DFT (PBE) gives a neutral Nb(V) center in TaNbVN₃ (space group P3m1) (24-atom simulation cell, with respect to the elemental phases) (remark: doubtful: it includes the strain energy of another functional's geometry) a defect formation enthalpy ΔH_f of 0.4 eV.
PET-OMat-S (machine-learned potential) gives a neutral Ti vacancy in CdTiPAs (space group R3m) (under +1% of biaxial strain in the (0001) plane (on the ordered crystal's own axes), 32-atom cell, from the pure elements) a defect formation enthalpy ΔH_f of 2.0 eV.
r²SCAN+D4 predicts that a neutral Xe interstitial in Na4Br3Cl (space group P4/mmm) (under +1% of biaxial strain in the (001) plane, 32-atom cell, from the pure elements) (remark: doubtful: it includes the strain energy of another functional's geometry) has a defect formation enthalpy ΔH_f of 2.8 eV.
r²SCAN+rVV10 predicts that a neutral Ge(Bi) center (site 1 of 2) in GeBi₄Te₇ (space group P3̄m1) (36-atom simulation cell, with respect to the elemental phases) has a defect formation enthalpy ΔH_f of 1.0 eV.
revTPSS predicts that a neutral Sbᵢ center in Sb₂Se₂Te (space group R3m) (referenced to the elemental phases, 35 atoms per supercell, biaxial ε_∥ = +2% in (0001)) (remark: doubtful: it includes the strain energy of another functional's geometry) has a defect formation enthalpy ΔH_f of 2.0 eV.
SevenNet-l3i5 (machine-learned potential) gives a neutral V(Si) center (site 1 of 3) in Ru₂Co₃Si₅ (space group P4/mmm) (40-atom simulation cell, with respect to the elemental phases) a defect formation enthalpy ΔH_f of 0.1 eV.
DFT-LDA gives a neutral V(Al) center in ordered Sc₀.₅Al₀.₅N (space group P6̄m2) (48-atom simulation cell, with respect to the elemental phases) a defect formation enthalpy ΔH_f of 6.8 eV.
PET-MAD-S 1.6 (machine-learned potential) predicts that a neutral Bi vacancy (8-fold site) in SrRuBi2 (space group C2/m) (32-atom cell, from the pure elements) has a defect formation enthalpy ΔH_f of 0.9 eV.
DFT (PBE) predicts that a neutral V(Sc) center in cubic ScN (supercell size: 32 atoms, chemical potential limit: N-rich) has a defect formation enthalpy ΔH_f of 5.4 eV.
r2SCAN meta-GGA predicts that a neutral Ti(Te) center in a sheet of TiSTe (biaxial strain ε_∥ = +1%, cell size 36 atoms, pure-element references) (remark: doubtful: it includes the strain energy of another functional's geometry) has a defect formation enthalpy ΔH_f of 2.7 eV.
AM05 gives a neutral V(Si) center in ordered Ge₀.₇₅Si₀.₂₅ (space group P4̄m2) (supercell size: 32 atoms, chemical potential limit: Ge-rich) (remark: doubtful: it includes the strain energy of another functional's geometry) a defect formation enthalpy ΔH_f of 2.7 eV.
PBEsol+D3 gives a neutral H interstitial in GeSi5N8 (space group I-4) (56-atom cell, from the pure elements) (remark: doubtful: it includes the strain energy of another functional's geometry) a defect formation enthalpy ΔH_f of 2.7 eV.